DFT results

ScBi₂AlO₆ (space group R3); PBE; formation energy -2.2 eV per atom
NaBaZrNbO₆ (space group F-43m); SevenNet-0 (machine-learned potential); formation energy -2.8 eV per atom
Ga₂CS (space group R-3m); PET-MAD-S 1.6 (machine-learned potential); formation energy 0.2 eV per atom
Sn₅Si₃ (space group Cm); r2SCAN; formation energy 0.2 eV per atom
WMoS2Se2 (space group P-6m2); PET-OMat-S (machine-learned potential) (remark: doubtful: it includes the strain energy of another functional's geometry); formation energy -0.7 eV per atom
BiLaO₃ (space group R3c); PBE (remark: doubtful: it includes the strain energy of another functional's geometry); formation energy -2.1 eV per atom
Ti₂NbTa₂Si₅ (space group R3m); PET-OMAD-S (machine-learned potential); formation energy -0.3 eV per atom
Mo₄SSe₃Te₄ (space group Pm); revTPSS (remark: doubtful: it includes the strain energy of another functional's geometry); formation energy -0.5 eV per atom
Co₂PtSi₆ (space group Immm); PBE; formation energy -0.5 eV per atom
Ga5AlN4As2 (space group P3m1); LDA (remark: doubtful: it includes the strain energy of another functional's geometry); formation energy -0.3 eV per atom
dimagnesium silicate (Mg₂SiO₄) (space group I4/mmm); MACE-MPA-0 (machine-learned potential); formation energy -2.6 eV per atom; vs experimental value: Mg2SiO4 (forsterite, Pnma): formation enthalpy = -2178 kJ/mol (298 K)
Ga₄AlAs₅ (space group I-4); MACE-MPA-0 (machine-learned potential); formation energy -0.4 eV per atom
Ca₃Ag₃AsP₂ (space group P-62m), P-62m-type order, 44% pairs of dissimilar atoms; r²SCAN+D3(BJ)-ATM; formation energy -0.9 eV per atom
Co₃PtSi₄ (space group R3); PBEsol; formation energy -0.6 eV per atom
ZrAgSi₂ (space group P4/nmm); PET-OMAD-S (machine-learned potential); formation energy -0.5 eV per atom
Al₄PAs₂Sb (space group P3m1); vdW-DF-cx (remark: doubtful: it includes the strain energy of another functional's geometry); formation energy -0.4 eV per atom